First-principles data

face-centered cubic palladium
functional: DFT (PBEsol)
K<sub>0</sub>: 204 GPa
lab value: bulk modulus 189 GPa (fcc, 293 K, adiabatic)

tetragonal Ru<sub>3</sub>Al<sub>2</sub>Ti (space group P4/mmm)
functional: MACE-MPA-0 (machine-learned potential)
K<sub>0</sub>: 204 GPa